DFT results

NZr(10-10) slab in P6_3/mmc, no. 194, 5.5 Å thin film
functional: DFT (LDA)
density of states within about 0.2 eV of the Fermi level: 0.441 states/eV per atom